Computed values

[r2SCAN+rVV10] (0001) surface of ruthenium with one adatom, reaction Ru(HCOO)* → Ru(HCOO)(g) at the added Ru atom (originally bonded to 3 Ru), 1.57 nm² slab cell (remark: not checked against measurements; its electronic state is in doubt): desorption energy of the etch product = 5.45 eV
[rev-vdW-DF2] dissociation of adsorbed PH3 into adsorbed PH2 and H on Ir(111) (remark: not checked against measurements): reaction energy (each species adsorbed separately) = -0.77 eV
[r2SCAN meta-GGA] a-In-Ga-O (cation ratio In:Ga = 3:1), O atom (bonded to 2 In and 2 Ga; 3.00 Å from the defect) at an O vacancy (charge +2; the missing O was bonded to 2 In and 1 Ga; nearest metals In at 2.1 Å, Ga at 2.4 Å, In at 2.8 Å, In at 3.1 Å and In at 3.5 Å) (remark: such values missed their lab check; a learned potential made the glass; includes a lasting rearrangement of the glass): quadrupole coupling C_Q of ¹⁷O = 2.60 MHz, field-gradient asymmetry η = 0.18
[ωB97M-V//ωB97X-D3(BJ)] the gas-phase dissociative electron attachment e⁻ + CoOBr → CoO + Br⁻ (remark: not checked against measurements): thermochemical threshold energy at 0 K = 0.07 eV
[r2SCAN+rVV10] tetragonal (P42/nmc) phase of HfO2 with cation-site Nb on 6.25% of cation sites and anion-site N on 3.12% of anion sites, 0 GPa, Hf30Nb2O62N2 quasirandom supercell, single configuration (remark: not checked against measurements): shortest edge of the pseudocubic cell = 5.049 Å, middle edge of the pseudocubic cell = 5.053 Å, longest edge of the pseudocubic cell = 5.189 Å
[rev-vdW-DF2 on r2SCAN+rVV10 geometries] one W atom on free-standing pristine monolayer 1H-MoS2 (remark: not checked against measurements; a trap on the path costs more to leave; assumes that the spin changes freely): barrier to pass through the sheet from where it lands = 1.14 eV
[r2SCAN molecular dynamics] Si3N4, knocked-on nitrogen atom, β-Si3N4 structure, on a threefold axis, bonded to 3 Si, 182-atom cell at 0 K, kicked along [-0.73 0.22 0.51 1], 40° from pointing at a bonded neighbour, on a line that passes 0.4 Å from the Si atom 4.3 Å ahead, one trajectory after a recoil of 32.6 eV: number of vacant N sites left = 1, number of vacant Si sites left = 0.00, number of atoms left out of place (interstitial, shifted or on another element's site) = 2, number of atoms that took a like atom's site = 1, final distance of the struck atom from its site = 2.8 Å
[transition-state theory on RPBE//r2SCAN+rVV10] bare (-111) surface of monoclinic HfO2, etch step CHF3(g) → CF2 (near the surface, with no covalent bond to it) + F (on 1 Hf) + H (on 1 O) (CHF3 breaking its C-F bond), 1.31 nm² slab cell (remark: not checked against measurements; a lower path may exist): log10 of the rate of crossing the barrier in s⁻¹ (from the gas at 1 Torr, per free site, 25 °C) = -14.2, log10 of the rate of crossing the barrier in s⁻¹ (from the gas at 1 Torr, per free site, 250 °C) = -7.2, log10 of the rate of crossing the barrier in s⁻¹ (from the gas at 1 Torr, per free site, 600 °C) = -3.3
[ωB97M-V//r2SCAN+rVV10] W(NtBu)2(NMe2)2 adsorbed on amorphous InGaZnO4 with 6.9 OH per nm², not dissociated, surface concentration 0.43E14 cm-2 (remark: not checked against measurements; partly dissociated, with a bond stretched by over 18%; one small patch, and a learned potential made the glass; the surface is metastable, as it has a lower form; a bond of the surface opens): adsorption energy (negative if bound) = -2.24 eV
[PBEsol on HSE06 geometries] wurtzite GaN in P63mc, F on N's site next to a vacancy of Ga, charge +2, spin 3/2, about Cs symmetry, nucleus: Ga with 4 N at 1.93 to 1.94 Å, 1.93 Å from the atom with the most spin (remark: a state with opposed spins is lower; the ground state is unsure): quadrupole coupling eQVzz/h of ⁶⁹Ga = 6.03 MHz, net spin on the atom (in its Voronoi cell) = -0.001 electrons
[r2SCAN meta-GGA] peroxide-type STH defect (q = +2) in a-InGaZnO (In/Ga/Zn = 3/1/2), VBM-site average (remark: a learned potential made the glass; not checked against measurements, and a related check on crystals missed): transition level below conduction band (+2/0) = 1.12 eV, transition level above valence band (+2/0) = -0.03 eV
[B2GP-PLYP-D3(BJ)//ωB97X-D3(BJ)] gaseous Ti(tBu)Cl3, name: (tert-butyl)trichlorotitanium (remark: not checked against measurements): vertical ionization energy = 9.15 eV, vertical electron affinity = 1.48 eV, adiabatic electron affinity = 2.00 eV, anion vertical detachment energy = 2.37 eV
[r2SCAN meta-GGA] Si, substitutional oxygen impurity (OSi), charge -1, C2v symmetry, atom: the defect's O, with 2 Si as neighbours: bond angle Si-O-Si = 154 degrees
[r2SCAN meta-GGA] Pt2Al3 in P-3m1, Pt vacancy: relaxation volume (135-site supercell) = -4.0 Å³
[r2SCAN+rVV10] AlMe2Cl adsorbed on fluorinated MgO(111), with 13.1 bridging F per nm², coverage 1.09 per nm², intact: deformation energy of the surface = 0.09 eV, deformation energy of the adsorbate = 0.10 eV, interaction energy of the deformed adsorbate and surface = -0.67 eV, nonlocal dispersion term of the adsorption energy = -0.30 eV
[optB88-vdW//r2SCAN+rVV10] amorphous SiO2 with 4.1 OH per nm², reaction O-H* + HfCpCl3 → O-Hf(C5H5)Cl2* + HCl (HfCpCl3 = trichloro(cyclopentadienyl)hafnium) at a full inhibitor layer of acetic acid (bound by AcOH + OH* → C2H3O2* + H2O; 3.4 per nm²), 1.45 nm² cell (remark: not checked against measurements; one patch of a glass that a learned potential made; the slab has a lower form): reaction energy (from the separated reactants to the adsorbed products) = 0.46 eV